First-principles data

r²SCAN+D4 predicts that ordered Sb2Se0.5Te2.5 (space group Imm2) (remark: doubtful: it includes the strain energy of another functional's geometry) has a ΔHf of 0.03 eV/atom.

MACE-MPA-0 (machine-learned potential) predicts that CoRu3Ag6Cu6 (space group Pm) has a ΔHf of 0.29 eV/atom.